Computed values

Formula  Symmetry  Theory  Result
La1 Pt1 Si1  I41md, No. 109  r2SCAN  volume 22 Å³/atom
K4 Na2 O6 Te1  P21/c, No. 14  r2SCAN  shear modulus 28 GPa; Young's modulus 72 GPa